First-principles data

Al3S4 (Fd-3m), spin-orbit: if heavy / r2SCAN with the coupling to phonons / γ (r2SCAN, with SOC correction if any) 5.24 mJ/(mol K²)
normal spinel cobalt gallate / r2SCAN meta-GGA / modulus of elasticity in shear 80 GPa / Young's modulus of elasticity 212 GPa
Au4Be3 (I4/mmm) / phonons alone in r2SCAN, at 300 K / electronic mean free path ℓ at T = 300 K calculated with r²SCAN 8.7 nm
Lu5Y5Ni4Pt4Au2Sn2Bi4Sb4 (I-4) / HSE06 hybrid DFT / computed electronic band gap 0.37 eV
Mo2SiO8 (C2) / vdW-DF3-opt2 / mean atomic volume 13.3 Å³ per atom
Cu2VTe2 (R-3m) / r2SCAN+rVV10 / formation energy per atom -0.26 eV per atom
Cd4SiAs4 (P-421c) / HSE06 hybrid DFT / computed electronic band gap 0.40 eV
ordered In0.8Ga0.2N (201) (P21) / r2SCAN+rVV10 / surface formation energy 1.70 J/m^2